First-principles data

PBEsol on HSE06 geometries gives a hafnium–hafnium defect pair (Hf_Al–Hf_Al) in AlN (charge +1, spin 1/2, about Cs symmetry, nucleus: N with 2 Al at 1.85 to 1.87 Å and 2 Hf at 2.05 Å, 2.05 Å from the atom with the most spin) a ¹⁴N Fermi contact hyperfine constant of 0.67 MHz, a ¹⁴N dipolar HFCC A_dip (A∥ = A_iso + 2A_dip) of 2.38 MHz, a ¹⁴N nuclear quadrupole coupling constant of 0.88 MHz and a site spin magnetisation (Voronoi-cell integration) of 0.071 electrons.
r2SCAN on HSE06 geometries predicts that substitutional cobalt on the boron site in BN [#216] (charge +1, spin 1/2, about Cs symmetry, nucleus: N with 4 B at 1.54 to 1.57 Å, 3.96 Å from the atom with the most spin) (remark: in a test radical the isotropic part was over 25% off the all-electron value) has a ¹⁴N Fermi contact hyperfine constant of 5.47 MHz and a ¹⁴N dipolar HFCC A_dip (A∥ = A_iso + 2A_dip) of 1.21 MHz.
DD-PBE0 on HSE06 geometries gives an iron–nitrogen defect pair (Fe_Ga–Nᵢ) in GaN (charge +2, spin 2, about C1 symmetry, nucleus: N with 1 N at 1.18 Å, 1 Fe at 2.04 Å and 1 Ga at 2.24 Å, part of the defect, 2.04 Å from the atom with the most spin) (remark: may be spin-contaminated) a ¹⁴N Fermi contact hyperfine constant of 2.76 MHz, a ¹⁴N dipolar HFCC A_dip (A∥ = A_iso + 2A_dip) of -2.16 MHz, a ¹⁴N nuclear quadrupole coupling constant of 4.00 MHz and a site spin magnetisation (Voronoi-cell integration) of -0.156 electrons.